Computed values

## the reaction CH2NC(CH3)NC* + O* → CHNC(CH3)NC* + OH* on Ru(0001)
rev-vdW-DF2 results
remark: this method missed its lab check
activation barrier from the separately adsorbed reactants: 1.30 eV